Computed values

DFT-HSE06 predicts that Ge2LaRu2Sr (space group P4mm, #99) has a near-Fermi-level density of states (DOS, window half-width ≈ 0.4 eV) of 0.517 states/eV per atom. DFT-PBEsol gives Au3GeLa (space group Cm, #8) a minimum interatomic distance of 2.471 Å.